A surface Ir atom (bonded to 9 Ir, and to N of the adsorbate; 0.1 Å above the adsorbate-free surface's top heavy atom; one of 3 alike) beside intact adsorbed NH on bare Ir(111) (coverage 0.98 per nm²) was studied in r2SCAN on r2SCAN+rVV10 geometries, where its Bader atomic charge q(Ir) in the electronic ground state equals 0.15 e and its Bader atomic charge q(Ir) in the core-hole final state, hole charge counted equals -0.01 e.